Computed values

## shorted SrRuO₃(001)/BaTiO₃(001)/SrRuO₃(001) MFM stack (tetragonal P4mm ferroelectric, SrO electrode termination), 17 cation planes thick, ending in TiO2, cubic perovskite SrRuO3 strained to fit the film, abrupt single-domain model, at the interface that the polarization points toward
r²SCAN+rVV10 results
remark: not checked against measurements
number of contacts from film Ti to electrode O, normalized by interface area: 6.4 per nm²
minimum distance between Ti in the film and O in the electrode: 1.84 Å
mean separation of film Ti and electrode O atoms in contact across the interface: 1.84 Å
number of contacts from film O to electrode Sr, normalized by interface area: 25.4 per nm²
minimum distance between O in the film and Sr in the electrode: 2.79 Å
mean separation of film O and electrode Sr atoms in contact across the interface: 2.79 Å

## shorted SrRuO₃(001)/PbTiO₃(001)/SrRuO₃(001) MFM stack (tetragonal P4mm ferroelectric, SrO electrode termination), 9 cation planes thick, ending in TiO2, cubic perovskite SrRuO3 strained to fit the film, abrupt single-domain model, polarity named as it started, at the interface that the polarization points toward
r²SCAN+rVV10 results
remark: not checked against measurements; the film lost most of its polarization as it relaxed
number of contacts from film Ti to electrode O, normalized by interface area: 6.6 per nm²
minimum distance between Ti in the film and O in the electrode: 1.93 Å
mean separation of film Ti and electrode O atoms in contact across the interface: 1.93 Å
number of contacts from film O to electrode Sr, normalized by interface area: 26.6 per nm²
minimum distance between O in the film and Sr in the electrode: 2.73 Å
mean separation of film O and electrode Sr atoms in contact across the interface: 2.73 Å